DFT results

L12 Au3Ni in Pm-3m, at 4 GPa; PBEsol; mean Fermi velocity 4.938 10⁵ m/s